Relaxed structures from a DFT study of CH3N(CH3)CH2C(CH3)O adsorbed on Al/Cu-terminated θ-CuAl2(101)

They can include metastable forms and reference structures, such as a clean host or a free molecule. Learned potentials proposed many of the starting structures, and made any amorphous part.

A slab (Al48C5Cu24H11NO), relaxed in rev-vdW-DF2 with the first 30 atoms held:
90
Lattice="12.0884 0 0 -3.0221 11.6434 0 0 0 22.5" pbc="T T F"
Al 3.979 2.763 6
Al 10.023 2.763 6
Al 0.957 6.644 6
Al 7.001 6.644 6
Al -2.065 10.525 6
Al 3.979 10.525 6
Cu 0 1.254 6.348
Cu 6.044 1.254 6.348
Cu 3.022 5.135 6.348
Cu 9.066 5.135 6.348
Cu 0 9.016 6.348
Cu 6.044 9.016 6.348
Al 0.957 3.626 6.696
Al 7.001 3.626 6.696
Al 3.979 7.507 6.696
Al 10.023 7.507 6.696
Al 0.957 11.388 6.696
Al 7.001 11.388 6.696
Al 2.065 1.235 7.896
Al 8.11 1.235 7.896
Al -0.957 5.116 7.896
Al 5.088 5.116 7.896
Al 2.065 8.997 7.896
Al 8.11 8.997 7.896
Cu 3.022 3.607 8.244
Cu 9.066 3.607 8.244
Cu 0 7.488 8.244
Cu 6.044 7.488 8.244
Cu 3.022 11.369 8.244
Cu 9.066 11.369 8.244
Al 5.076 2.082 8.586
Al 11.097 2.073 8.56
Al 2.032 5.968 8.575
Al 8.101 5.956 8.608
Al -0.964 9.841 8.594
Al 5.063 9.845 8.586
Al 0.944 3.585 9.686
Al 3.988 7.445 9.746
Al 10.015 7.473 9.733
Al 0.986 11.31 9.747
Al 7.01 3.567 9.758
Al 7.014 11.32 9.755
Cu 9.036 2.041 10.138
Cu 6.042 5.928 10.146
Cu 3.014 9.793 10.146
Cu 9.06 9.797 10.138
Cu 3.021 2.038 10.155
Cu -0.052 5.95 10.181
Al 1.016 0.433 10.528
Al 7.019 0.472 10.502
Al 4.034 4.355 10.496
Al 10.001 4.417 10.502
Al 0.945 8.267 10.513
Al 7.021 8.261 10.506
Al 11.105 1.94 11.512
Al 2.06 5.881 11.51
Al 5.069 1.981 11.63
Al 8.095 5.917 11.689
Al -1.026 9.723 11.737
Al 5.048 9.754 11.656
Cu 0.004 4.212 11.922
Cu 3.068 0.4 12.001
Cu 9.095 0.427 12.033
Cu 6.088 4.314 12.038
Cu 3.049 8.178 12.028
Cu 9.07 8.204 12.041
Al 7.698 2.498 12.334
Al 1.775 2.626 12.275
Al 4.726 6.426 12.326
Al 1.67 10.26 12.344
Al 7.716 10.287 12.348
Al -1.148 6.704 12.393
C -0.222 4.612 13.898
O -0.447 6.019 13.869
H 9.735 4.243 14.012
N 1.823 3.062 14.334
H 3.729 4.007 14.307
H 1.786 5.169 14.355
C 10.654 3.96 14.55
H 0.196 1.703 14.595
H 3.758 2.248 14.629
H 10.694 2.862 14.566
C 1.1 4.354 14.63
H 1.815 1.009 14.845
C 3.22 3.185 14.831
C 1.19 1.897 15.013
H 10.553 4.326 15.59
H 0.955 4.394 15.732
H 3.221 3.382 15.916
H 1.104 2.093 16.095

A slab (Al48C5Cu24H11NO), relaxed in rev-vdW-DF2 with the first 30 atoms held:
90
Lattice="12.0884 0 0 -3.0221 11.6434 0 0 0 22.5" pbc="T T F"
Al 3.979 2.763 6
Al 10.023 2.763 6
Al 0.957 6.644 6
Al 7.001 6.644 6
Al -2.065 10.525 6
Al 3.979 10.525 6
Cu 0 1.254 6.348
Cu 6.044 1.254 6.348
Cu 3.022 5.135 6.348
Cu 9.066 5.135 6.348
Cu 0 9.016 6.348
Cu 6.044 9.016 6.348
Al 0.957 3.626 6.696
Al 7.001 3.626 6.696
Al 3.979 7.507 6.696
Al 10.023 7.507 6.696
Al 0.957 11.388 6.696
Al 7.001 11.388 6.696
Al 2.065 1.235 7.896
Al 8.11 1.235 7.896
Al -0.957 5.116 7.896
Al 5.088 5.116 7.896
Al 2.065 8.997 7.896
Al 8.11 8.997 7.896
Cu 3.022 3.607 8.244
Cu 9.066 3.607 8.244
Cu 0 7.488 8.244
Cu 6.044 7.488 8.244
Cu 3.022 11.369 8.244
Cu 9.066 11.369 8.244
Al 5.091 2.08 8.582
Al 11.116 2.08 8.571
Al 2.039 5.967 8.571
Al 8.095 5.972 8.573
Al -0.976 9.85 8.586
Al 5.091 9.861 8.602
Al 0.963 3.581 9.726
Al 6.996 3.586 9.702
Al 3.972 7.447 9.715
Al 10.043 7.438 9.731
Al 0.986 11.316 9.752
Al 6.995 11.357 9.891
Cu 3.053 2.048 10.124
Cu 9.075 2.069 10.145
Cu -0.008 5.925 10.131
Cu 6.032 5.914 10.122
Cu 3.039 9.818 10.194
Cu 9.038 9.837 10.205
Al 1.027 0.513 10.491
Al 7.122 0.451 10.548
Al 3.987 4.394 10.495
Al 10.027 4.417 10.486
Al 0.963 8.241 10.486
Al 7.017 8.229 10.474
Al 11.211 2.096 11.535
Al 5.128 2.018 11.618
Al -0.987 9.755 11.604
Al 2.015 5.861 11.662
Al 8.054 5.866 11.676
Al 5.033 9.498 11.725
Cu 3.099 0.457 12.017
Cu 0.043 4.344 12.035
Cu 6.022 4.352 12.032
Cu 2.964 8.134 12.025
Cu 9.111 8.147 11.965
Cu 9.216 0.71 12.161
Al 1.817 2.669 12.282
Al 7.833 2.784 12.253
Al -1.334 6.399 12.347
Al 4.72 6.47 12.314
Al 1.605 10.22 12.343
Al 7.72 10.259 12.448
O 6.01 9.884 13.276
H 3.709 11.466 13.74
C 5.887 11.271 13.831
H 0.161 0.908 14.119
H -1.785 11.134 14.229
N 8.233 10.706 14.416
C 4.529 11.457 14.474
C -2.695 11.598 14.637
H 9.379 8.945 14.709
C 6.962 11.339 14.907
H 7.52 0.778 15.006
H 7.62 8.748 14.971
C 8.476 9.417 15.123
H 10.173 0.742 15.186
H 4.333 10.644 15.201
H 0.463 0.139 15.716
H 6.638 10.792 15.813
H 8.615 9.604 16.2

A slab (Al48C5Cu24H11NO), relaxed in rev-vdW-DF2 with the first 30 atoms held:
90
Lattice="12.0884 0 0 -3.0221 11.6434 0 0 0 22.5" pbc="T T F"
Al 3.979 2.763 6
Al 10.023 2.763 6
Al 0.957 6.644 6
Al 7.001 6.644 6
Al -2.065 10.525 6
Al 3.979 10.525 6
Cu 0 1.254 6.348
Cu 6.044 1.254 6.348
Cu 3.022 5.135 6.348
Cu 9.066 5.135 6.348
Cu 0 9.016 6.348
Cu 6.044 9.016 6.348
Al 0.957 3.626 6.696
Al 7.001 3.626 6.696
Al 3.979 7.507 6.696
Al 10.023 7.507 6.696
Al 0.957 11.388 6.696
Al 7.001 11.388 6.696
Al 2.065 1.235 7.896
Al 8.11 1.235 7.896
Al -0.957 5.116 7.896
Al 5.088 5.116 7.896
Al 2.065 8.997 7.896
Al 8.11 8.997 7.896
Cu 3.022 3.607 8.244
Cu 9.066 3.607 8.244
Cu 0 7.488 8.244
Cu 6.044 7.488 8.244
Cu 3.022 11.369 8.244
Cu 9.066 11.369 8.244
Al 5.081 2.082 8.607
Al 11.074 2.078 8.6
Al 2.057 5.967 8.576
Al 8.07 5.957 8.59
Al -0.986 9.843 8.584
Al 5.068 9.857 8.577
Al 0.959 3.56 9.746
Al 3.987 7.473 9.704
Al 10.032 7.452 9.722
Al 0.957 11.324 9.739
Al 7.02 11.316 9.722
Al 6.968 3.611 9.791
Cu 2.971 2.025 10.123
Cu 0.02 5.93 10.111
Cu 3.001 9.804 10.132
Cu 9.038 9.778 10.144
Cu 6.062 5.898 10.24
Cu 8.997 2.106 10.251
Al 10.094 4.411 10.446
Al 0.95 0.464 10.504
Al 7.011 0.477 10.53
Al 3.925 4.4 10.459
Al 0.934 8.284 10.486
Al 7.025 8.183 10.553
Al 5.027 1.967 11.552
Al 11.108 2.003 11.602
Al 5.039 9.711 11.638
Al 8.2 5.814 11.704
Al 1.979 5.925 11.692
Al -1.03 9.75 11.665
Cu 9.133 0.364 11.944
Cu 3.013 0.42 12.025
Cu 0.046 4.313 12.026
Cu 2.972 8.236 12.034
Cu 9.109 8.151 12.035
Cu 5.643 4.281 12.243
Al 4.612 6.52 12.226
Al 1.657 2.502 12.342
Al 7.744 2.784 12.341
Al -1.211 6.496 12.281
Al 7.706 10.214 12.346
Al 1.633 10.299 12.318
O 8.095 4.543 13.118
C 6.812 4.607 13.883
H 6.749 6.8 13.965
H 7.4 0.171 14.216
H 5.849 1.058 14.258
N 7.585 2.276 14.343
H 9.484 1.338 14.471
C 6.743 5.923 14.635
C 6.867 1.02 14.669
H 9.512 3.122 14.665
C 8.964 2.203 14.91
C 6.868 3.469 14.904
H 5.848 3.182 15.194
H 5.821 5.967 15.236
H 7.612 6.024 15.316
H 6.821 0.886 15.763
H 7.407 3.783 15.82
H 8.908 2.084 16.005

A slab (Al48C5Cu24H11NO), relaxed in rev-vdW-DF2 with the first 30 atoms held:
90
Lattice="12.0884 0 0 -3.0221 11.6434 0 0 0 22.5" pbc="T T F"
Al 3.979 2.763 6
Al 10.023 2.763 6
Al 0.957 6.644 6
Al 7.001 6.644 6
Al -2.065 10.525 6
Al 3.979 10.525 6
Cu 0 1.254 6.348
Cu 6.044 1.254 6.348
Cu 3.022 5.135 6.348
Cu 9.066 5.135 6.348
Cu 0 9.016 6.348
Cu 6.044 9.016 6.348
Al 0.957 3.626 6.696
Al 7.001 3.626 6.696
Al 3.979 7.507 6.696
Al 10.023 7.507 6.696
Al 0.957 11.388 6.696
Al 7.001 11.388 6.696
Al 2.065 1.235 7.896
Al 8.11 1.235 7.896
Al -0.957 5.116 7.896
Al 5.088 5.116 7.896
Al 2.065 8.997 7.896
Al 8.11 8.997 7.896
Cu 3.022 3.607 8.244
Cu 9.066 3.607 8.244
Cu 0 7.488 8.244
Cu 6.044 7.488 8.244
Cu 3.022 11.369 8.244
Cu 9.066 11.369 8.244
Al 5.07 2.084 8.579
Al 11.111 2.086 8.577
Al 2.065 5.963 8.606
Al 8.076 5.96 8.589
Al -0.98 9.839 8.611
Al 5.055 9.849 8.592
Al 0.964 3.548 9.745
Al 7.006 3.563 9.735
Al 3.994 7.505 9.742
Al 7.009 11.332 9.738
Al 0.969 11.356 9.74
Al 10.014 7.445 9.757
Cu 3.011 2.021 10.146
Cu 9.052 2.044 10.126
Cu -0.04 5.912 10.128
Cu 6.018 5.946 10.166
Cu 2.994 9.832 10.194
Cu 9.021 9.796 10.15
Al 0.842 8.319 10.437
Al 0.99 0.479 10.508
Al 4.026 4.315 10.483
Al 10.017 4.37 10.498
Al 7.021 0.452 10.552
Al 6.875 8.318 10.591
Al 11.114 2.003 11.624
Al 2.006 5.739 11.553
Al 8.064 5.878 11.619
Al 5.044 1.965 11.675
Al -1.049 9.788 11.744
Cu 2.824 8.01 11.859
Al 4.954 9.808 11.909
Cu 9.141 0.47 12.002
Cu -0.008 4.299 12.03
Cu 6.052 4.298 11.995
Cu 9.054 8.184 12.035
Cu 3.05 0.425 12.061
Al 1.679 2.539 12.334
Al 7.723 2.546 12.3
Al -1.375 6.397 12.333
Al 4.675 6.458 12.27
Al 7.736 10.323 12.328
Al 1.669 10.307 12.368
O 2.611 9.283 13.559
C 4.037 9.566 13.786
H 6.73 0.068 14.015
N 4.677 7.037 14.32
H 6.778 6.786 14.54
H 2.56 6.973 14.513
H 3.372 5.373 14.598
C 4.118 10.864 14.59
C 4.704 8.508 14.671
H 5.767 8.797 14.721
H 5.811 5.309 14.819
H 5.156 11.124 14.846
C 3.436 6.432 14.89
C 5.849 6.396 14.98
H 3.53 10.769 15.523
H 4.298 8.569 15.704
H 3.469 6.505 15.99
H 5.833 6.612 16.062

A slab (Al48C5Cu24H11NO), relaxed in rev-vdW-DF2 with the first 30 atoms held:
90
Lattice="12.0884 0 0 -3.0221 11.6434 0 0 0 22.5" pbc="T T F"
Al 3.979 2.763 6
Al 10.023 2.763 6
Al 0.957 6.644 6
Al 7.001 6.644 6
Al -2.065 10.525 6
Al 3.979 10.525 6
Cu 0 1.254 6.348
Cu 6.044 1.254 6.348
Cu 3.022 5.135 6.348
Cu 9.066 5.135 6.348
Cu 0 9.016 6.348
Cu 6.044 9.016 6.348
Al 0.957 3.626 6.696
Al 7.001 3.626 6.696
Al 3.979 7.507 6.696
Al 10.023 7.507 6.696
Al 0.957 11.388 6.696
Al 7.001 11.388 6.696
Al 2.065 1.235 7.896
Al 8.11 1.235 7.896
Al -0.957 5.116 7.896
Al 5.088 5.116 7.896
Al 2.065 8.997 7.896
Al 8.11 8.997 7.896
Cu 3.022 3.607 8.244
Cu 9.066 3.607 8.244
Cu 0 7.488 8.244
Cu 6.044 7.488 8.244
Cu 3.022 11.369 8.244
Cu 9.066 11.369 8.244
Al 5.073 2.092 8.585
Al 11.111 2.083 8.567
Al 8.075 5.947 8.605
Al 2.047 5.969 8.589
Al -0.972 9.833 8.585
Al 5.078 9.852 8.581
Al 0.944 3.603 9.716
Al 10.007 7.432 9.732
Al 3.988 7.456 9.749
Al 0.981 11.315 9.719
Al 6.996 3.572 9.765
Al 7.026 11.317 9.766
Cu 9.031 2.039 10.125
Cu 3.035 9.817 10.132
Cu 9.071 9.773 10.146
Cu 3.016 2.056 10.157
Cu -0.007 5.941 10.168
Cu 5.993 5.923 10.163
Al 1.011 0.415 10.495
Al 7.027 0.492 10.499
Al 10.007 4.422 10.508
Al 7.054 8.231 10.522
Al 1.012 8.284 10.453
Al 3.829 4.445 10.594
Al 11.081 1.921 11.516
Al 5.067 2.002 11.593
Al 5.098 9.772 11.631
Al 8.092 5.893 11.68
Al -0.993 9.756 11.693
Cu -0.05 4.166 11.941
Al 1.866 6.081 11.923
Cu 3.075 0.382 11.963
Cu 9.098 0.432 12.04
Cu 6.026 4.315 12.036
Cu 3.111 8.264 12.022
Cu 9.144 8.157 12.067
Al 1.694 2.517 12.23
Al 7.712 2.537 12.338
Al -0.779 7.026 12.312
Al 1.727 10.315 12.341
Al 7.739 10.267 12.346
Al 4.662 6.424 12.356
O 0.582 6.317 13.431
C 0.24 4.901 13.798
H 10.213 5.349 14.149
N 1.802 2.91 14.282
H 2.347 4.931 14.255
H 3.893 3.284 14.368
H -0.178 2.155 14.495
C 1.456 4.35 14.548
H 1.121 0.957 14.741
H 3.414 1.586 14.663
C -1 4.937 14.677
C 0.818 1.997 14.927
C 3.149 2.635 14.853
H 10.804 3.928 15.009
H 1.342 4.46 15.647
H -0.819 5.561 15.575
H 3.143 2.827 15.939
H 0.789 2.187 16.013
